First-principles data

HSE06 hybrid DFT run on monoclinic hafnium oxide, Be incorporated on the Hf sublattice, charge -1, spin 1/2, about C1 symmetry, nucleus: Hf with 7 O at 2.02 to 2.34 Å, 2.11 Å from the atom with the most spin (remark: this charge is never the stable one; the isotropic part lacks core polarization) finished: ¹⁷⁷Hf HFC principal value Aii (lowest in magnitude) = -31.3 MHz, ¹⁷⁷Hf principal hyperfine coupling constant (middle by magnitude) = -33.7 MHz, ¹⁷⁷Hf principal hyperfine coupling constant (largest in magnitude) = -35.4 MHz
HSE06 hybrid DFT run on ordered Hf0.5Zr0.5O2 in Pc, #7, Ta incorporated on the Hf sublattice adjacent to Sr incorporated on the Hf sublattice, polar orthorhombic phase, Hf and Zr in alternate (001) planes, charge -2, spin 1/2, about C1 symmetry, nucleus: Hf with 7 O at 2.03 to 2.26 Å, 3.75 Å from the atom with the most spin (remark: hardly checked against measurements for such a metal; the isotropic part lacks core polarization) finished: ¹⁷⁷Hf HFC principal value Aii (lowest in magnitude) = 2.09 MHz, ¹⁷⁷Hf principal hyperfine coupling constant (middle by magnitude) = 2.30 MHz, ¹⁷⁷Hf principal hyperfine coupling constant (largest in magnitude) = 3.33 MHz